Calculated properties

[HSE06 ΔSCF on r2SCAN+rVV10 geometries] hydroxylated monoclinic HfO2(001) surface (7.6 bridging OH/nm²), Hf atom (in C7H12HfNO; bonded to O, N and 5 C, and to 3 O of the surface) of the adsorbed product of the step O-Hf(C5H5)(NMe2)2* + H2O → O-Hf(C5H5)(NMe2)(OH)* + HNMe2 (earlier: HfCp(NMe2)3 binds at O-H and loses NMe2 as HNMe2), coverage 0.95 per nm² (remark: its lab check passed, but had no case like this; its calibration, in a metal, may not carry over; the product may have lower forms; less sure for a transition metal in a compound): core-level Hf 4f7/2 binding energy (from the vacuum level of the adsorbate-free surface, calibrated to one measured line) = 21.53 eV
[PBEsol ΔSCF on r2SCAN+rVV10 geometries] bare Pd(111), Hf atom (bonded to 3 N and 5 C) of intact adsorbed HfCp(NMe2)3, coverage 0.95 per nm² (remark: its lab check passed, but had no case like this; its calibration, in a metal, may not carry over; less sure for a transition metal in a compound): core-level Hf 4f7/2 binding energy (from the Fermi level, calibrated to one measured line) = 15.74 eV
[HSE06 ΔSCF on r2SCAN+rVV10 geometries] amorphous Si3N4 with 4.3 F and 4.3 NH per nm², Hf atom (bonded to 4 N, and to N of the surface) of intact adsorbed Hf(NMe2)4, coverage 0.86 per nm² (remark: its lab check passed, but had no case like this; one small patch, and a learned potential made the glass; the surface is metastable, as it has a lower form; its calibration, in a metal, may not carry over; less sure for a transition metal in a compound): core-level Hf 4f7/2 binding energy (from the vacuum level of the adsorbate-free surface, calibrated to one measured line) = 20.72 eV
[PBEsol ΔSCF on r2SCAN+rVV10 geometries] hydroxylated monoclinic ZrO2(-111) surface (4.5 bridging OH/nm²), Hf atom (in C6H17HfN2O; bonded to 2 N and O, and to 2 O of the surface) of the adsorbed product of the step O-Hf(NEtMe)3* + H2O → O-Hf(NEtMe)2(OH)* + HNEtMe (earlier: Hf(NEtMe)4 binds at O-H and loses NEtMe as HNEtMe), coverage 0.75 per nm² (remark: its lab check passed, but had no case like this; its calibration, in a metal, may not carry over; the product may have lower forms; less sure for a transition metal in a compound): core-level Hf 4f7/2 binding energy (from the vacuum level of the adsorbate-free surface, calibrated to one measured line) = 20.04 eV
[PBEsol ΔSCF on r2SCAN+rVV10 geometries] amorphous Al2O3 with 7.2 OH per nm², Hf atom (bonded to 4 N, and to O of the surface) of intact adsorbed Hf(NEt2)4, coverage 0.45 per nm² (remark: its lab check passed, but had no case like this; one small patch, and a learned potential made the glass; the surface is metastable, as it has a lower form; its calibration, in a metal, may not carry over; at best metastable, as a reacted form is lower; less sure for a transition metal in a compound): core-level Hf 4f7/2 binding energy (from the vacuum level of the adsorbate-free surface, calibrated to one measured line) = 19.22 eV
[PBEsol ΔSCF on r2SCAN+rVV10 geometries] (2×2)-O/Ru(0001) (0.25 ML, hcp hollow), Hf atom (bonded to O and 11 C, and to O of the surface) of intact adsorbed Hf(MeCp)2Me(OMe), coverage 0.57 per nm² (remark: its lab check passed, but had no case like this; its calibration, in a metal, may not carry over; at best metastable, as a reacted form is lower; less sure for a transition metal in a compound): core-level Hf 4f7/2 binding energy (from the Fermi level, calibrated to one measured line) = 15.62 eV
[PBEsol ΔSCF on r2SCAN+rVV10 geometries] (3OH + H2O)/AlN(0001) with one adsorbate on each top-layer Al, Hf atom (bonded to 4 N, and to O of the surface) of intact adsorbed Hf(NMe2)4, coverage 1.00 per nm² (remark: its lab check passed, but had no case like this; the slab has an unscreened polarization field; the surface is metastable, as it has a lower form; the slab's own field lowers the top's lines by roughly 0.55 eV against the substrate's; its calibration, in a metal, may not carry over; at best metastable, as a reacted form is lower; less sure for a transition metal in a compound): core-level Hf 4f7/2 binding energy (from the vacuum level of the adsorbate-free surface, calibrated to one measured line) = 19.95 eV
[HSE06 ΔSCF on r2SCAN+rVV10 geometries] dimerized Si(100) (2×1) fully covered by OH/H pairs, one per dimer, with the OH groups in line along one side of the row, Hf atom (bonded to 4 N, and to O of the surface) of intact adsorbed Hf(NEtMe)4, coverage 0.42 per nm² (remark: its lab check passed, but had no case like this; the surface is metastable, as it has a lower form; its calibration, in a metal, may not carry over; at best metastable, as a reacted form is lower; less sure for a transition metal in a compound): core-level Hf 4f7/2 binding energy (from the vacuum level of the adsorbate-free surface, calibrated to one measured line) = 19.94 eV
[RPBE ΔSCF on r2SCAN+rVV10 geometries] adsorbate-free Ta(110), Hf atom (in C6H18HfN3; bonded to 3 N, and to Ta of the surface) of the adsorbed product of the step Hf(NMe2)4 → Hf(NMe2)3* + NMe2*, coverage 0.81 per nm² (remark: its lab check passed, but had no case like this; its calibration, in a metal, may not carry over; the product may have lower forms; less sure for a transition metal in a compound): core-level Hf 4f7/2 binding energy (from the Fermi level, calibrated to one measured line) = 14.81 eV
[r2SCAN ΔSCF on r2SCAN+rVV10 geometries] amorphous Si2N2O terminated with 1.7 NH2, 3.4 OH and 3.4 NH per nm², Hf atom (bonded to 4 F, and to 2 N of the surface) of intact adsorbed HfF4, coverage 0.85 per nm² (remark: its lab check passed, but had no case like this; one small patch, and a learned potential made the glass; the surface is metastable, as it has a lower form; its calibration, in a metal, may not carry over; less sure for a transition metal in a compound): core-level Hf 4f7/2 binding energy (from the vacuum level of the adsorbate-free surface, calibrated to one measured line) = 22.28 eV
[HSE06 ΔSCF on r2SCAN+rVV10 geometries] hydroxylated hexagonal La2O3(0001), with 10.0 OH per nm², Hf atom (in C9H24HfN3; bonded to 3 N, and to 2 O of the surface) of the adsorbed product of the step O-H* + Hf(NEtMe)4 → O-Hf(NEtMe)3* + HNEtMe, coverage 0.83 per nm² (remark: its lab check passed, but had no case like this; one of several forms of this termination; the surface is metastable, as it has a lower form; its calibration, in a metal, may not carry over; the product may have lower forms; a little less sure, as it converged slowly; less sure for a transition metal in a compound): core-level Hf 4f7/2 binding energy (from the vacuum level of the adsorbate-free surface, calibrated to one measured line) = 18.80 eV